Simulation summary

| Crystal | Symmetry | System | Method | Intraband plasma frequency [eV] |
|---|---|---|---|---|
| Mg2Pd | Fd-3m | - | r2SCAN, from the optical spectrum | 4.45 |
| TiAl3-type TaGa3 | - | wavelength: 2880, thickness: 10 | r2SCAN, from the optical spectrum | 2.49 |